DFT results

PBE+D3(BJ) run on MoAsI in R3m, atomically thin sheet, 2L finished: density of states within about 0.2 eV of the Fermi level = 0.585 states/eV per atom
DFT (r2SCAN) run on Hf3ZrNb4N8 in P-6m2, O_N center (next to 3 Hf and 3 Nb), sublattice concentration 1/16 finished: lattice constant a = 6.084 Å, lattice constant c = 5.581 Å, mean distance from the doped site to its 6 nearest neighbours = 2.283 Å, change in volume per atom = 0.208 %
DFT-PBEsol run on wurtzite indium antimonide(11-20), film 6.9 angstroms in thickness finished: surface energy = 0.4 J/m²
rVV10 run on HfSnS3Se in P3m1, Se_Sn (q = 0) center, supercell of 24 atoms finished: mean outward shift of the defect site's first shell of neighbours = -0.014 Å, largest shift of a host atom = 0.017 Å